Computed values

Compound & Case & Theory & Remark & E$_F$ relative to the VB edge [eV] & Optical m* for n-type carriers [mₑ] & Bare plasma energy [eV] \\
\hline
GaP (F-43m) with Te on 3.12% of the P sites (7.7×10²⁰ cm⁻³) & periodic array of neutral dopants, at the undoped r2SCAN lattice, no spin-orbit coupling & r²SCAN & the same calculation in HSE06 missed its lab check; the sampled k-points may miss some valleys & 2.030 & 0.416 & 1.60 \\